Within DD-PBE0 on HSE06 geometries, Si on Al's site next to Ti on Al's site in wurtzite AlN (P63mc) (charge -1, spin 3/2, about C1 symmetry, nucleus: Ti with 4 N at 2.07 to 2.24 Å, part of the defect and with the most spin) (remark: not checked against measurements) is found to have a quadrupole coupling eQVzz/h of ⁴⁷Ti of 24.9 MHz.

Within r²SCAN on HSE06 geometries, a native O interstitial next to Ga-site Ti in beta-gallia (charge 0, spin 1/2, on the Ga site with 6 O at a mean 2.00 Å, about C1 symmetry, nucleus: O with 3 Ga at 1.84 to 1.93 Å, 2.24 Å from the atom with the most spin) (remark: this charge is never the stable one) is found to have a quadrupole coupling eQVzz/h of ¹⁷O of 4.77 MHz and a net spin on the atom (in its Voronoi cell) of 0.106 electrons.

Within HSE, Ti-site Re in antiferrodistortive strontium titanium oxide (total magnetization (μB): 0 for q = +3, 1 for q = +2) (remark: depends on the cell's size; may include a distortion of the host itself; such values missed their lab check) is found to have an emission width at 0 K (hole capture at charge +2) of 0.56 eV.

I migration by the interstitial mechanism in TiC (Fm-3m) (at rest I takes a site of C and pushes that atom out, at the highest saddle for diffusion in three dimensions, I next to 4 Ti and 4 C, host Ti/C displaced off the lattice sites) was studied in r²SCAN, where its shortest I-Ti distance equals 2.26 Å, its shortest I-C distance equals 2.55 Å, its distance of I from the nearest ideal C site (a vacated one) equals 1.36 Å, its distance of I from the nearest vacated Ti site equals 1.5 Å and its length of I's hop equals 2.86 Å.

Ru(C2H5)Cp(CO)2_ads → Ru(CH3CH)Cp(CO)2_ads + H_ads on Ru(0001) precovered with 7.5 nm⁻² NH (slab area 1.59 × 10⁻¹⁴ cm² per cell) was studied in harmonic transition-state theory on RPBE//rev-vdW-DF2 (remark: the layer has a lower arrangement that the search missed; only an estimate, as no saddle converged; may be too fast, as any rise to the separated fragments isn't counted; the reactant is unbound in this method, so this means little), where its log10 of the forward rate constant in s⁻¹ (200 °C) equals 3.5, its log10 of the forward rate constant in s⁻¹ (300 °C) equals 5.1 and its log10 of the forward rate constant in s⁻¹ (400 °C) equals 6.3.

SiH3CH3* → SiH2CH3* + H* on Si-terminated CoSi2(111) with 4.0 Cp nm⁻² preadsorbed (slab area 1.49 × 10⁻¹⁴ cm² per cell) was studied in harmonic transition-state theory on RPBE//rev-vdW-DF2 (remark: the layer has a lower arrangement that the search missed; the barrier may be too high, as the path starts above the reactants' lowest state; the saddle is mainly another motion than the bond's breaking), where its log10 of the reaction probability per collision from the gas (300 °C, if the layer doesn't block it) equals -22.6.

the reaction Co(EtCp)2(g) + 28 H2O(g) → Co(s) + 14 CO2(g) + 37 H2(g) was studied in ωB97M(2) with measured sublimation enthalpies (remark: the same calculation in ωB97M-V missed its lab check), where its reaction enthalpy at 298 K equals 12.34 eV.

Within r²SCAN+rVV10, the ligand transfer F* + SiCl4 → Cl* + SiFCl3, which hands Cl to a top Ga atom (originally bonded to 5 F) on fivefold site of GaF3(01-12) (periodic surface cell, 2.01 nm² in area) (remark: not checked against measurements) is found to have an energy of the most strongly bound state found (relative to the separated reactants) of -1.77 eV and a reaction energy (from the most strongly bound state found to the separated products) of 1.01 eV.